transition-state theory on HSE06-D3(BJ)//r²SCAN+rVV10 run on AlN(0001) slab in which three of every four top aluminum atoms carry NH₂ and the fourth carries NH₃, butanethiol adsorbed, 1.00 nm² surface unit cell, gas-phase pressure of 10 Pa (remark: not checked against measurements; the polar slab has an unscreened field) finished: log10(equilibrium coverage) of the molecularly adsorbed species at 250 °C, as a fraction of sites and with reactions neglected = -8.2
rev-vdW-DF2 run on As substituting for one Nb atom at a depth of 0.7 Å in Si-terminated NbSi₂(101̄2), relaxed As position: off-site finished: height of the arsenic atom over the uppermost atoms of the pristine surface = 0.89 Å, As displacement from the ideal lattice site = 2.17 Å, r(As–nearest Si) = 2.42 Å, r(As–nearest Nb) = 2.80 Å, As Bader charge = -0.40 e, maximum host-atom displacement = 0.83 Å
transition-state theory on rev-vdW-DF2//r²SCAN+rVV10 run on a-Si₃N₄ slab terminated by NH₂ (4.3 nm⁻²) and NH (4.3 nm⁻²), 1-octanethiol adsorbed, 2.33 nm² surface unit cell, gas-phase pressure of 10 Pa (remark: not checked against measurements; one patch of a glass that a learned potential made; the slab has a lower form) finished: log10(equilibrium coverage) of the molecularly adsorbed species at 250 °C, as a fraction of sites and with reactions neglected = -6.7
optB88-vdW on rev-vdW-DF2 geometries run on bare rutile TiO2(110), ordered monolayer of the thiol C8H18S (R-SH → RS* + H*, R = octyl, H* on a surface anion), surface density 2.61 molecules per nm², 1 in each cell (remark: this kind of calculation missed its lab check; sensitive to the slab's thickness; such changes were mostly too negative) finished: coating-induced vacuum level shift without band bending = -0.74 eV
harmonic transition-state theory on r²SCAN+rVV10//rev-vdW-DF2 run on *Si₂H₆ → *SiH₃SiH₂ + *H on Mo(110) predosed with fluorine to 7.1 atoms nm⁻², lateral cell area: 1.12 nm² (remark: the same calculation in rev-vdW-DF2 missed its lab check on clean surfaces' barriers; the layer rearranges into a higher form than its reference, and a lower one may exist; an adsorbate has partly split; the barrier may be far too high, as the path may not begin at the reactant's lowest pose) finished: common logarithm of the rate constant of the back reaction in s⁻¹ per site, at 300 °C and unit coverages = 0.0
ωB97M-V//ωB97X-D3(BJ) run on the gas-phase dissociation GaF(NH2)⁺ → GaF + NH2⁺ (remark: not checked against measurements) finished: D(0 K) = 4.39 eV
r2SCAN meta-GGA run on amorphous In-Ga-Zn oxide (In:Ga:Zn = 10:1:1), O atom (bonded to 3 In; 2.83 Å from the defect) at interstitial H (charge -1; as a hydroxyl; nearest metals Zn at 2.5 Å, In at 2.6 Å, In at 2.7 Å, In at 3.4 Å and In at 3.6 Å) (remark: not checked against measurements; a learned potential made the glass; it may ionize in a larger cell; metals trap two of the electrons, and in HSE06 such forms are almost never as stable as charge +1; includes a lasting rearrangement of the glass; without the cell's charged background, about 0.2 eV higher per unit of positive charge; with the core hole its sign may differ) finished: ΔEB(O 1s, initial state) with respect to the pristine-film O average = 0.09 eV, initial-state contribution to the O 1s binding energy shift, referenced to the same atom with no defect present = -0.11 eV
HSE06 hybrid DFT run on 3C-silicon carbide (space group F4̄3m), Sc substitutional on C (remark: not checked against measurements) finished: lowest value of q among the stable charge states = 0.00 e
HISS + one-dimensional multiphonon theory with HSE06 coupling run on zincblende indium phosphide (space group F4̄3m), In-site vacancy, total magnetic moment 2 μB for q = -1 and 1 μB for q = -2 (remark: the same atoms are lower as another defect; the spin is unsure; the carrier changes its orbital on the way; from an extrapolated curve; other routes probably dominate; such values missed their lab check badly, and real capture can be far faster) finished: direct MPE hole capture cross section at 300 K (initial charge -2) = 3.3e-16 cm²
PBE0-D3(BJ)/SMD//B3LYP-D4 with 12 explicit outer waters run on reaction of [Zr(C₂O₄)(OH)₂(H₂O)₃] with C₂H₂O₄ in water to give [Zr(C₂O₄)₂(H₂O)₄] and H₂O, ligand, in any protonation state: oxalate (remark: not checked against measurements, and ωB97M-V/SMD's mean absolute error on binding constants is 1.8 log units) finished: decimal logarithm of the equilibrium constant K at 25 °C = 9.7
DFT (PBEsol) run on Si(100)-2×1 saturated with one NH₂ and one H per dimer (NH₂ groups aligned on one side of the row), band of the antisymmetric N-H stretch of NH2 bonded to Si (4 modes per cell) at the reacting site before the step N-H* + MoO2Cl2 → N-MoO2Cl* + HCl, A_cell = 1.2 nm² finished: mean harmonic wavenumber weighted by IR intensity = 3485 cm^-1
CCSD(T)//PBE0-D3(BJ) run on the gas-phase reaction BEtCl2 → BHCl2 + C2H4 (remark: not checked against measurements) finished: reaction enthalpy at 298 K = 139.3 kJ/mol
ωB97M-V//ωB97X-D3(BJ) run on gas-phase dissociation Hf(iPr)(OMe)3 → Hf(iPr)(OMe)2 + OCH3 (remark: not checked against measurements) finished: bond dissociation energy D_0 = 5.40 eV
HSE06 + one-dimensional multiphonon theory run on zincblende SiGe, F interstitial defect adjacent to a Si-site vacancy, ordered compound, not a random alloy, M_tot(q = -1) = 2 μB, M_tot(q = -2) = 1 μB (remark: the same atoms are lower as another defect; the spin is unsure; such values missed their lab check badly, and real capture can be far faster) finished: direct NMP electron capture cross section, 300 K, charge state -1 = 1.1e-16 cm², direct NMP electron capture cross section, 150 K, charge state -1 = 4.5e-17 cm², direct NMP electron capture cross section, 450 K, charge state -1 = 1.5e-16 cm², Cn (300 K, direct multiphonon capture, defect charge q = -1 before capture) = 2.3e-09 cm³/s, thermal activation energy of σn near 300 K, electron capture at q = -1 = 0.02 eV
LAK on r²SCAN geometries run on a-InGaZnO₄ at a low density of 5.53 g/cm³, In atom (neighbours O at 2.05, 2.09, 2.15 and 2.40 Å; nearest metal Ga at 2.89 Å; 1.83 Å from the defect) at an O vacancy (charge +1; the missing O was bonded to 1 In and 2 Ga; nearest metals Ga at 1.7 Å, In at 1.8 Å, Ga at 2.5 Å, Zn at 3.4 Å and In at 3.4 Å) (remark: a learned potential made the glass; this form is never the stable one in HSE06) finished: s-channel spin population in the atom's projector augmented-wave sphere = 0.039 electrons, p-orbital spin population in the atom's PAW sphere = 0.052 electrons, on-site d spin population (PAW sphere) = 0.018 electrons
r²SCAN with a full core hole run on amorphous indium zinc oxide with an atomic In:Zn ratio of 1:1, O atom (neighbours Zn at 2.02 Å (which has 3 O), Zn at 2.03 Å (5 O), In at 2.06 Å (5 O), In at 2.15 Å (5 O); 2.67 Å from the defect) at an O vacancy (charge 0; the missing O was bonded to 3 In and 1 Zn; nearest metals Zn at 1.8 Å, In at 2.0 Å, In at 2.5 Å, In at 2.7 Å and Zn at 2.8 Å), broadened by 1 eV, energy scale aligned to the experimental peak of ZnO (remark: not checked against measurements; a learned potential made the glass) finished: σ_peak (O K-edge absorption, 1st of 3 peaks) = 0.78 Mb, cross section at the 2nd of 3 maxima in the O K-edge NEXAFS = 0.81 Mb, oxygen K-edge X-ray absorption cross section at peak 3 of 3 = 0.93 Mb
ωB97M-V//r²SCAN+rVV10 run on adsorption system of HF on hydroxylated Y₂O₃(111) (bixbyite), 3.1 bridging OH nm^-2, not dissociated, surface concentration 0.52E14 cm-2 (remark: not checked against measurements; at best metastable, as a reacted form is lower in r2SCAN+rVV10; a bond of the surface opens) finished: E_slab+ads − E_slab − E_ads,free = -0.46 eV
HSE06 on r²SCAN geometries run on amorphous InGaZnO_x (In/Ga/Zn molar ratio 1/1/4), Zn atom (neighbours O at 1.99, 2.00, 2.07 and 2.16 Å; H at 1.87 Å; nearest metal Zn at 2.99 Å; 1.87 Å from the defect) at an O vacancy holding two H (charge +1; as two H on metals; the missing O was bonded to 2 In and 2 Zn; nearest metals Zn at 2.0 Å, In at 2.0 Å, Zn at 2.2 Å, In at 2.9 Å and Ga at 3.0 Å) (remark: a learned potential made the glass; the structure isn't a minimum in HSE06; this form is never the stable one in HSE06) finished: s-channel spin population in the atom's projector augmented-wave sphere = -0.004 electrons, p-orbital spin population in the atom's PAW sphere = 0.010 electrons, on-site d spin population (PAW sphere) = 0.030 electrons
r²SCAN+rVV10 run on C substituting for N at the 180° domain wall on (213̄0) in wurtzite AlN, charge state -1, one defect per 82 Å² of an IDB* kinked every 2½ cells, wall step displacing the kinks, +2% biaxial strain perpendicular to the polarization (remark: not checked against measurements; uncorrected for its images' field, which can attract the wall) finished: ΔE‡ of the domain-wall step through the defect, easier direction = 0.675 eV, energy barrier for the domain wall to step through the defect in the harder direction = 0.677 eV, overall DW propagation barrier across the defect site (easier direction) = 0.861 eV, overall migration barrier of the domain wall past the defect in the harder direction = 0.875 eV
r²SCAN+rVV10 run on vacuum-separated HfO₂ (1̄11) slab containing 10 cation layers and constructed from the monoclinic structure (space group P21/c), without adsorbed species (remark: not checked against measurements; the k-mesh can miss a band edge) finished: E_vac − E_VBM averaged over both surfaces = 6.85 eV, Eea averaged over the two sides = 2.72 eV, calculated VBM–CBM gap (counting any surface states) = 4.13 eV
DD-RSH-CAM run on tungstenite (tungsten disulfide) (space group P6₃/mmc), Br substitutional on S (remark: this method missed its lab check on levels) finished: emission linewidth at 300 K for hole capture by the 0 charge state = 0.29 eV
ωB97M-V//ωB97X-D3(BJ) run on gaseous ZnMe(SiCl3), name: methyl(trichlorosilyl)zinc finished: C 2p component of the MO emptied upon vertical ionization = 32 %, Cl 3p component of the MO emptied upon vertical ionization = 29 %, Si 3p component of the MO emptied upon vertical ionization = 16 %, Si 3s component of the MO emptied upon vertical ionization = 11 %, fraction of the vertically ionized orbital outside the occupied free-atom shells = 8 %, hole-orbital RMS radius (vertical ionisation) = 2.5 Å
r²SCAN+rVV10//rev-vdW-DF2 run on reaction Ni(iPr-dad)* → Ni(CH3CH(CH3)NCHCNCH(CH3)CH3)* + H* on Si-terminated NiSi2(111), iPr-dad: 1,4-diisopropyl-1,4-diazabutadiene (remark: this method puts whole depositions too far uphill) finished: energy change of the surface reaction, each species adsorbed on its own = 0.50 eV
r2SCAN meta-GGA run on hcp rhenium (space group P6₃/mmc) (remark: the lattice has imaginary phonons at 295 K in one or more functionals) finished: lattice parameter a = 2.7583 Å, c = 4.462 Å; vs measured: a = 2.758 Å (hexagonal)
PBE0-D3(BJ)//ωB97X-D3(BJ) run on gas-phase dissociative ionization e⁻ + WCl5(SMe2) → WCl4(SMe2)⁺ + Cl + 2 e⁻ (remark: not checked against measurements) finished: thermodynamic energy threshold E_thr at 0 K = 10.09 eV
r2SCAN meta-GGA run on F-doped Σ9 (221)[11̄0] symmetric tilt grain boundary in fcc Cu, substitutional at Cu site, 1.3 solute atoms/nm² finished: shortest F-Cu contact = 2.03 Å, QTAIM (Bader) atomic charge of the F solute = -0.76 e, change in grain boundary normal expansion with respect to the clean boundary = 0.00 Å
RPBE on r²SCAN geometries run on Ti₂AlC (space group P6₃/mmc), Co diffusion via vacancies, on the Al sublattice, in a pair with one Al vacancy (remark: not checked against measurements) finished: impurity–vacancy binding energy (positive if attractive) = 0.24 eV
r²SCAN+rVV10//rev-vdW-DF2 run on reaction TaNCl* + H* → TaN* + HCl* on N-terminated ε-TaN(10-11) (remark: the same calculation in rev-vdW-DF2 missed its lab check; only an estimate, as no saddle converged; a reactant or product has no intact minimum) finished: Ea relative to separately adsorbed reactants = 3.60 eV
scalar-relativistic r²SCAN run on free pair of neutral bromine and ruthenium atoms, lowest-lying state found, unrestricted orbitals finished: ⟨S^2⟩ at 0.7 Å separation = 0.76, ⟨S^2⟩ at 0.8 Å separation = 0.76, ⟨S^2⟩ at 0.9 Å separation = 0.75, ⟨S^2⟩ at 1 Å separation = 3.76, ⟨S^2⟩ at 1.1 Å separation = 3.76, ⟨S^2⟩ at 1.2 Å separation = 3.76
optB88-vdW//rev-vdW-DF2 run on adsorbed SiH₂OC(CH₃)(CHC(CH₃)(O)) on Ru(0001) (remark: the same calculation in rev-vdW-DF2 missed its lab check) finished: formation energy relative to CH₄(g), H₂O(g), SiH₄(g) and H₂(g) = 1.52 eV
HSE06-D3(BJ)//r²SCAN+rVV10 run on hydroxylated (0001) surface of α-Al₂O₃ with a bridging OH density of 15.3 nm⁻², reaction O-H* + AlH3(NEtMe2) → O-AlH2(NEtMe2)* + H2 (first ligand exchange), lateral cell area of 1.37 nm² (remark: r2SCAN+rVV10 missed its lab check on barriers) finished: Ea (relative to the adsorbed state) = 0.72 eV, ETS relative to separated reactants = -0.53 eV, reverse barrier from the adsorbed products = 0.94 eV
RPBE//r²SCAN+rVV10 run on clean TiN(100), Hf(NO3)4 adsorbed, slab cell with a surface area of 1.16 nm² (remark: not checked against measurements; a lower, reacted state exists; the adsorbed molecule has a nearly broken bond) finished: adsorption energy for molecular (undissociated) adsorption, negative if favourable = -1.58 eV